Computed values

When Ge2TeS3 (space group C2) is calculated with DFT-PBEsol, the mean distance from S to its 2 nearest neighbours is 2.250 Å and the mean distance from Te to its 2 nearest neighbours is 2.567 Å.
When Ge2S7SeSiSn (space group P1, no. 1) is calculated with DFT-HSE06, the mean distance from S to its 2 nearest neighbours is 2.259 Å.
When MoS3Se3SnW (space group Cm, no. 8) is calculated with r2SCAN+D3(BJ), the mean distance from S to its 2 nearest neighbours is 2.459 Å and the mean distance from Se to its 2 nearest neighbours is 2.572 Å.
We ran DFT-PBEsol on Ge2S3SiSnTe5 (space group P1, no. 1) and found that its mean distance from S to its 2 nearest neighbours is 2.268 Å.
We ran rev-vdW-DF2 on SeS7 (space group P1) and found that its mean distance from S to its 2 nearest neighbours is 2.131 Å.